DFT results

## trigonal TaMo₃Se₇Te [P3m1, no. 156]
rVV10 results
electronic density of states near the Fermi level (within about 0.4 eV): 0.269 states/eV per atom

## orthorhombic YNiCu [Pmma, no. 51], V_Y[0] center, cell size N_atoms = 24
SG4 results
electronic density of states near the Fermi level (within about 0.4 eV): 0.688 states/eV per atom